Compound  System  Functional  Remark  Energy of the saddle point relative to the starting site (without zero-point energy) [eV]
Si out-diffusion at Al-terminated Al3Ti(110)  1.4 Si atoms/nm², from the most stable subsurface site within 2.15 Å of the surface to the most stable surface site  rev-vdW-DF2  not checked against measurements; metastable, as a structure with a displaced host atom lies over 1 eV lower; the saddle leads to a state with a displaced host atom; not the effective barrier, as the route passes a lower minimum that would trap the atom  0.14